O₂ adsorbed at the bare (100) facet of TiN, associative (non-dissociative) adsorption at 0.86 nm⁻² | vdW-DF2 | d_min(O_ads-Ti_surf): 1.94 angstrom
atomic O adsorbed on fluorinated anatase TiO2(001), with 4.7 terminal F per nm², θ = 0.78 nm⁻² | r2SCAN+rVV10 (remark: the real surface's reconstruction is left out) | d_min(O_ads-Ti_surf): 1.85 angstrom | shortest O(ads)–O(surf) bond: 1.43 angstrom